Calculated properties

| Formula | Symmetry | Case | Functional | Remark | Result |
|---|---|---|---|---|---|
| freestanding graphene | - | one impact of a neutral 25 eV Cl atom, 0° off-normal, 0 K slab, initial line of flight 1.10 and 1.11 Å from two C atoms of the top layer, depth z positive into the slab from the outermost host atom | r2SCAN molecular dynamics | one trajectory, not a mean | kinetic energy of the slab (at 0.8 fs) 0.00 eV; kinetic energy of the slab (at 6 fs) 0.00 eV; kinetic energy of the slab (at 11.3 fs) 0.03 eV; kinetic energy of the slab (at 17.7 fs) 0.78 eV; kinetic energy of the slab (at 23.3 fs) 3.93 eV; kinetic energy of the slab (at 26.9 fs) 7.38 eV |
| bare, distorted (100) surface of cubic TaN | - | S atom (bonded to H and C, and to Ta of the surface) of intact adsorbed BuSH, areal coverage of 0.65 per square nanometer | r2SCAN ΔSCF on r2SCAN+rVV10 geometries | not checked against measurements; the thin slab distorts; the surface is metastable, as it has a lower form; the slab is probably too thin, so it may be 0.4 eV off | core-level S 2p3/2 binding-energy shift (relative to S bonded to H and C in gaseous BuSH, after adding the adsorbate-free surface's work function) -1.27 eV; initial-state part of the S 2p3/2 shift (relative to S bonded to H and C in gaseous BuSH, after adding the adsorbate-free surface's work function) 1.72 eV; final-state (screening) part of the S 2p3/2 shift (relative to S bonded to H and C in gaseous BuSH, after adding the adsorbate-free surface's work function) -2.99 eV |
| Y- and P-codoped o-Hf0.5Zr0.5O2 (Pca2₁), Y at 6.25% and P at 6.25% of the cation sublattice | - | mechanically free, single Hf14Zr14Y2P2O64 SQS, monodomain, long axis as 1, polarization as 3, sign of P taken from the fluorite reference | DFT (r2SCAN) | not checked against measurements; functionals disagree widely | piezoelectric constant d33 1.1 pm/V; piezoelectric constant d33,f of a clamped film (along c) -2.07 pm/V |
| zincite (zinc(II) oxide) | - | gold-for-zinc substitution, N↑ − N↓ equivalent to 0 μB at q = +1 and 1 μB at q = 0 | hybrid DFT (HSE06) | - | mass-weighted displacement ΔQ between the charge states (+1/0) 6.85 amu^½ Å; largest displacement of an atom between the charge states (+1/0) 0.90 Å |
| In-Ga-Zn oxide (amorphous, 1:3:6 metal atomic ratio) | - | O atom (bonded to 1 Ga and 3 Zn; 2.59 Å from the defect) at an O vacancy with one H 2.3 Å away (charge -1; as H on metal; the missing O was bonded to 1 Ga and 3 Zn; the metals nearest to the vacant site are Ga at 1.5 Å, Zn at 1.7 Å, Zn at 1.7 Å, Zn at 2.6 Å and In at 3.4 Å) | DFT (r2SCAN) | not checked against measurements; a learned potential made the glass; metals trap two of the electrons, and in HSE06 such forms are almost never as stable as charge +1; without the cell's charged background, about 0.2 eV higher per unit of positive charge; with the core hole its sign may differ | initial-state O 1s binding-energy shift (relative to its element's mean in the defect-free film) 0.34 eV; initial-state O 1s binding-energy shift (relative to the same atom without the defect) 0.04 eV |
| gas-phase oxidative addition of N2H4 to CuI to form Cu(NH2)2I | - | - | r2SCAN-D4//ωB97X-D3(BJ) | the same calculation in ωB97M-V missed its lab check on transition metals' reaction enthalpies; spin-contaminated; the path may end in a higher isomer of the product | reaction enthalpy at 298 K -116.4 kJ/mol |
| a-Al2O3 (7.2 F/nm²) | - | O atom (bonded to H and O; donating an H bond to F) of intact adsorbed H2O2, areal coverage of 0.90 per square nanometer | PBEsol ΔSCF on r2SCAN+rVV10 geometries | not checked against measurements; one small patch, and a learned potential made the glass; the surface is metastable, as it has a lower form; a bond of the surface opens; less sure, as electrons probably drifted into a level that the hole pulls down | core-level O 1s binding-energy shift (relative to O bonded to H and O in gaseous H2O2) 0.03 eV |
| bare Si0.5Ge0.5(100), with buckled dimers (p(2×2)) | - | surface Ge atom (bonded to H and 3 Si; 0.4 Å below the adsorbate-free surface's top heavy atom) beside reacted HBr (split into Br (on Si) and H (on Ge)), coverage 0.82 per nm² | r2SCAN+rVV10 | one random arrangement of the alloy; other products may be lower | bond length Ge-H 1.53 Å; shortest bond length Ge-Si 2.41 Å; longest bond length Ge-Si 2.45 Å |
| 3C-SiC(001) (2×1), H-covered apart from the site | - | reaction SiHCl(g) → SiHCl* (addition to dangling bonds; one Si atom bonds to the bare site) at a bare Si atom, with an H-terminated Si neighbour, 1.52 nm² supercell | rev-vdW-DF2//r2SCAN+rVV10 | not checked against measurements | reaction energy (from the separated reactants to the product) -2.09 eV |
| thermal ALD of Ru on Ru(10-15) from Ru(PhEt)(chd), then O2, then H2 | - | doses: 10 Pa for 2 s then 100 Pa for 10 s then 100 Pa for 10 s, with 5 s purges, PhEt: ethylbenzene, chd: 1,3-cyclohexadiene | a mean-field microkinetic model on RPBE//rev-vdW-DF2 (worse than guessing on published processes) | this model missed its lab check; every site acts as a step edge in the model; the precursor already loosens a ligand as it lands; the model has no sink for the precursor's carbon, so any that stays limits growth; self-limited growth; growth that counts as self-limited may still rise with the dose | net Ru growth per cycle (200 °C) 1.9 atoms/nm² |
| N3≡Ga• + OH near the polar-face SiO2/Al0.25Ga0.75N interface | - | site in Al0.25Ga0.75N, distance to interface 1 = 0.6 Å, Al0.25Ga0.75N(0001) metal face next to SiO2 | HISS | one site in one model; the site was built around H, so may be tight; a lower structure may be missing; not checked against measurements | binding energy (positive if bound) relative to a free OH radical (charge +1 before and after) 1.21 eV |
| wurtzite GaN with Ca on 8.33% of the cation sites and Zr on 8.33% of the cation sites | - | (0001) film at -2% biaxial strain, one quasi-random Ga40Ca4Zr4N48 cell, uniform polarization reversal through the layered hexagonal structure | DFT (r2SCAN) | the same calculation in r2SCAN+rVV10 missed its lab check; real films switch at far lower fields | intrinsic coercive field from the path's steepest slope (forward) 43.1 MV/cm; intrinsic coercive field from the path's steepest slope (backward) 42.9 MV/cm |
| Gd-doped tetragonal (P42/nmc) Hf0.75Zr0.25O2 with Gd on 6.25% of cation sites and compensating vacancies on 1.56% of O sites | - | unstressed, disorder represented by a single Hf23Zr7Gd2O63 quasirandom cell | r2SCAN+rVV10 | not checked against measurements | shortest edge of the pseudocubic cell 5.075 Å; middle edge of the pseudocubic cell 5.091 Å; longest edge of the pseudocubic cell 5.165 Å |
| beta-trisilicon tetranitride | - | rhodium-for-silicon substitution, charge 0, spin 1/2, about Cs symmetry, nucleus: Si with 4 N at 1.71 to 1.72 Å, 3.11 Å from the atom with the most spin | DD-PBE0 on HSE06 geometries | the isotropic part lacks core polarization | isotropic ²⁹Si hyperfine coupling a -10.1 MHz; axial ²⁹Si hyperfine coupling b (A∥ = a + 2b) -1.74 MHz |
| O vacancy plus H close to the interface between Al2O3 and the (0001) face of GaN | - | 1.1 Å deep in a-Al2O3 on N-face GaN (000-1), interface 2 | HISS | one site in one model; the defect moves or rebonds away from this site; a lower structure may be missing; the passivant doesn't stay bonded at the defect; includes a wider rearrangement of the stack; its depth differs with its charge; not checked against measurements | binding energy (positive if bound) relative to a free H atom (charge +2 before and after) -0.69 eV |
| In-Ga-Zn oxide (amorphous, 1:2:1 metal atomic ratio) | - | Ga atom (bonded to 5 O at 1.87 to 2.08 Å), defect-free, melt-quenched sample 7 | r2SCAN with semicore states | such values missed their lab check; a learned potential made the glass | quadrupole coupling C_Q of ⁷¹Ga -20.8 MHz |
| amorphous SiO2 film on a monolayer of MoS2 | - | Mo atom (bonded to 5 S at 2.36 to 2.37 Å; 2.4 Å from the defect's centre; 2.9 Å into the monolayer MoS2 from the other interface) at an S vacancy (charge +1; spin moment 1 μB; 1.5 Å into the monolayer MoS2 from the interface) in a stack | PBEsol ΔSCF on HSE06+D3(BJ) geometries | atoms' shifts narrowly missed their lab check; one small model of the interface; includes a wider rearrangement of the stack; atoms move off their sites | initial-state part of the Mo 3d shift (relative to the same atom without the defect) 0.37 eV |
| bare Pt(111) | - | surface Pt atom (bonded to 9 Pt, and to N of the adsorbate; 0.1 Å above the adsorbate-free surface's top heavy atom; one of 2 alike) beside the adsorbed product of the step Hf(NMe2)4 → Hf(NMe2)3* + NMe2*, coverage 0.94 per nm² | r2SCAN+rVV10 | the program warned about the relaxation's electronic state; the product may have lower forms | shortest bond length Pt-Pt 2.77 Å; longest bond length Pt-Pt 2.91 Å; bond length Pt-N (to the adsorbate) 2.09 Å |
| reaction SiH3N(CH3)2* → SiH2N(CH3)2* + H* on Ni/Si-terminated NiSi(111) precovered with 1.9 (EtCp) per nm² | - | in-plane cell area 1.54 nm² | harmonic transition-state theory on RPBE//rev-vdW-DF2 | the saddle has no imaginary mode on a rigid slab; any barrier to entering the layer is left out; the saddle is mainly another motion than the bond's breaking; may be too fast, as any rise to the separated fragments isn't counted | log10 of the reaction probability per collision from the gas (300 °C, if the layer doesn't block it) -13.3 |
| shorted capacitor of wurtzite Al0.67Sc0.33N (0001) on Pt(111) and under Ti(0001) | - | 8 cation planes thick, ordered alloy with zigzag chains of the rarer cation, fcc Pt and hcp Ti strained to fit the film, single domain, polarized toward the top interface, planes counted from the interface that the polarization points away from | r2SCAN+rVV10 | not checked against measurements; an electrode reconstructed; an interface reacted | density of states at the Fermi level in cation plane 7 0.031 per eV per cation; density of states at the Fermi level in cation plane 8 0.12 per eV per cation |
| Al3Zr4 | No. 191 | nitrogen–vacancy defect pair (N(i)–V(Al)) | RPBE + defect scattering theory | not checked against measurements | residual resistivity in the dilute limit (averaged over directions) 44.4 μΩ cm per at.% |
| isolated Sb adatom on the bare InP(110) surface | - | - | r2SCAN+rVV10 | - | distance to the nearest P atom (at the easiest hop's saddle) 2.72 Å; height above the clean surface's outermost atom (at the easiest hop's saddle) 1.24 Å; Bader charge (at the easiest hop's saddle) 0.19 e; magnitude of its Hirshfeld spin moment (at the easiest hop's saddle) 0.35 μB |
| cubic gallium(III) arsenide | - | chromium-for-gallium substitution, charge -1, spin 2, about Cs symmetry, nucleus: As with 3 Ga at 2.41 to 2.44 Å and 1 Cr at 2.49 Å, 2.49 Å from the atom with the most spin, mean of 2 alike | DD-PBE0 on HSE06 geometries | the isotropic part lacks core polarization | isotropic ⁷⁵As hyperfine coupling a -22.1 MHz; axial ⁷⁵As hyperfine coupling b (A∥ = a + 2b) -4.04 MHz |
| the gas-phase ligand exchange YCl3 + Zn(C2H5)2 → Y(C2H5)Cl2 + Zn(C2H5)Cl | - | - | collision-limit rate theory on ωB97M-V//ωB97X-D3(BJ) | not checked against measurements; no saddle was found, and the real rate may be far lower | log10 of an upper bound on the rate constant in cm³ molecule⁻¹ s⁻¹ (100 °C, high-pressure limit) -17.7; log10 of an upper bound on the rate constant in cm³ molecule⁻¹ s⁻¹ (200 °C, high-pressure limit) -15.9; log10 of an upper bound on the rate constant in cm³ molecule⁻¹ s⁻¹ (300 °C, high-pressure limit) -14.6; log10 of an upper bound on the rate constant in cm³ molecule⁻¹ s⁻¹ (400 °C, high-pressure limit) -13.7 |